PBE+D3 predicts that ordered Cd₀.₅Zn₀.₅S in P-4m2, no. 115 has a mean atomic volume of 22 Å^3/atom.